First-principles data

Formula; Case; Functional; Remark; Shortest Cu-Si distance from the solute [Å]; Shortest Cu-W distance from the solute [Å]; Bader charge of the Cu solute [e]; Hirshfeld magnetic moment of the Cu solute [μB]; Voronoi volume of the Cu solute [Å³]
Cu-on-Si substitution at the tetragonal-WSi₂(110)/3C-SiC(111) coincidence interface, Si-terminated on the SiC side; ground-state solute site, one solute per 0.71 nm² of interface, lattice-matched at 4:9 surface cells with a 0.2° twist, SiC strained by -1.7% and -2.5%; DFT-r2SCAN; an idealized interface, with no sites tried inside the SiC; 2.37; 2.63; -0.25; 0.00; 14.6